DFT results

[r2SCAN on r2SCAN+rVV10 geometries] clean anatase-TiO2(101) slab, intact adsorbed H2S, surface concentration Γ = 0.86 nm⁻²: adsorbate-induced vacuum level shift relative to the adsorbate-free surface = -0.22 eV